Computed values

Compound  Case  Functional  Remark  Result
compacted amorphous SiO₂  one HF molecule, at one cell's bottleneck, in a ring of 9 Si and 9 O atoms, centred 1.9 Å from the nearest atom of the undisturbed glass, closest contact H to O 1.55 Å  transition-state theory on r2SCAN+rVV10  not checked against measurements; the glass is a bond-switching model; a lower path may be missing; uncertain by an order of magnitude or more; a real film may be far more permeable  decadic logarithm of the gas permeability coefficient in mol·m⁻¹·s⁻¹·Pa⁻¹ for that cell at infinite dilution and 200 °C -21.6; decadic logarithm of the gas permeability coefficient in mol·m⁻¹·s⁻¹·Pa⁻¹ for that cell at infinite dilution and 400 °C -19.8; decadic logarithm of the gas permeability coefficient in mol·m⁻¹·s⁻¹·Pa⁻¹ for that cell at infinite dilution and 900 °C -17.8
borosilicate glass with a 4:15 molar ratio of boron to silicon (model composition Si₃₀B₈O₇₂)  one N2 molecule  transition-state theory on PBE0-D3(BJ) on r2SCAN+rVV10 geometries  not checked against measurements; the glass is a bond-switching model; uncertain by an order of magnitude or more; a real film may be far more permeable  log10 P (P in mol m⁻¹ s⁻¹ Pa⁻¹, dilute gas, 200 °C, median of 5 cells) -23.9; log10 P (P in mol m⁻¹ s⁻¹ Pa⁻¹, dilute gas, 400 °C, median of 5 cells) -21.1; log10 P (P in mol m⁻¹ s⁻¹ Pa⁻¹, dilute gas, 900 °C, median of 5 cells) -18.1
amorphous phase of Al₃O₃N  one Ne atom  transition-state theory on PBE0-D3(BJ) on r2SCAN+rVV10 geometries  not checked against measurements; a learned potential made the glass; uncertain by an order of magnitude or more; a real film may be far more permeable; in some cells the top is approximate, as no saddle converged, or what the saddle joins is unconfirmed, or the barrier is only a lower bound for its path  log10 P (P in mol m⁻¹ s⁻¹ Pa⁻¹, dilute gas, 25 °C, median of 5 cells) -66.6; log10 P (P in mol m⁻¹ s⁻¹ Pa⁻¹, dilute gas, 200 °C, median of 5 cells) -47.1; log10 P (P in mol m⁻¹ s⁻¹ Pa⁻¹, dilute gas, 400 °C, median of 5 cells) -37.2